amorphous InZnO_x (In/Zn = 1/1), O atom (bonded to 2 In and 1 Zn; to 2 In and 2 Zn without the defect; 2.83 Å from the defect) at an O vacancy holding one H (charge +1; as H on metal; the missing O was bonded to 3 In and 1 Zn; nearest metals Zn at 1.8 Å, In at 2.2 Å, In at 2.3 Å, In at 2.8 Å and In at 2.9 Å)
functional: DFT-r2SCAN
remark: such values missed their lab check; a learned potential made the glass
C_Q(¹⁷O): -4.78 MHz
quadrupole asymmetry parameter η: 0.86

β-Si₃N₄(0001) with NH₂ and NH coverages of 6.0 and 6.0 nm⁻², etch step (*N)2(*NH)SiF + HF(g) + H2O(g) → (*N)2SiF2···*NH2 + H2O(g) (HF adding across the Si-N back bond (to *NH), with H2O as the proton's relay; biaxially strained by -4%), 1.38 nm² slab model
functional: transition-state theory on HSE06-D3(BJ)//r2SCAN+rVV10 with a CCSD(T) cluster correction
remark: r2SCAN+rVV10 missed its lab check on barriers; other bonds change too; the products lie above the transition state
log10 of the rate constant in s⁻¹ for passage from the adsorbed state through the TS at 25 °C: -17.8
log10 of the rate constant in s⁻¹ for passage from the adsorbed state through the TS at 250 °C: -4.9
log10 of the rate constant in s⁻¹ for passage from the adsorbed state through the TS at 600 °C: 1.9

3C-SiC (F-43m) with Pb on 1.56% of the Si sites (7.6×10²⁰ cm⁻³), periodic array of neutral dopants, at the undoped r2SCAN lattice, no spin-orbit coupling
functional: DFT-r2SCAN
remark: not checked against measurements
folding-corrected conduction band slope dE/dk relative to the undoped band's, at the energy one electron per dopant would fill up to: 0.99
conduction-band spectral weight after unfolding, at the energy one electron per impurity atom would reach: 98 %
Pb contribution to the conduction band at the energy reached by filling it with one electron per dopant: 1.3 %
conduction-band character from the original atom on the dopant site before substitution, at the one-electron-per-dopant Fermi level: 1.1 %

clean amorphous HfO₂ surface, surface O atom (bonded to H and 2 Hf; 0.4 Å below the adsorbate-free surface's top heavy atom) beside reacted MeOH (split into CH3O (on Hf) and H (on O)), at a coverage of 0.84/nm²
functional: PBEsol ΔSCF on r2SCAN+rVV10 geometries
remark: its lab check passed, but had no case like this; one small patch, and a learned potential made the glass; other products may be lower
O 1s binding energy (referenced to the vacuum level of the adsorbate-free surface, calibrated to one measured line): 537.30 eV
XPS chemical shift of O 1s from the substrate component: 1.53 eV

clean (101̄0) facet of AlN, ordered monolayer of the alcohol C12H26O (R-OH → RO* + H*, R = dodecyl, H* on a surface anion)
functional: rev-vdW-DF2
remark: not checked against measurements; a small difference, which magnifies errors
reaction energy ΔEr per molecule inserted into the monolayer (from 2.59 to 3.24 molecules/nm², negative if downhill): -4.2 eV
reaction energy ΔEr per molecule inserted into the monolayer (from 3.24 to 4.32 molecules/nm², negative if downhill): -4.0 eV

amorphous InZnO_x (In/Zn = 1/2), Zn atom (bonded to 4 O at 1.90 to 2.15 Å), defect-free, melt-quenched sample 4
functional: DFT-r2SCAN
remark: such values missed their lab check; a learned potential made the glass
C_Q (e²qQ/h) of ⁶⁷Zn: 27.1 MHz
quadrupole asymmetry parameter η: 0.54

alpha-NbO₂ (#88), interstitial manganese
functional: DD-RSH-CAM
remark: this charge state isn't settled
nearest-neighbour distance dNN of Mn (neighbour: O), charge +7: 2.00 angstrom
nearest-neighbour distance dNN of Mn (neighbour: O), charge +1: 1.94 angstrom

the gas-phase protolysis InCl3 + HBr → InBrCl2 + HCl
functional: r2SCAN-D4//ωB97X-D3(BJ)
ΔrH(298 K): -18.3 kJ mol⁻¹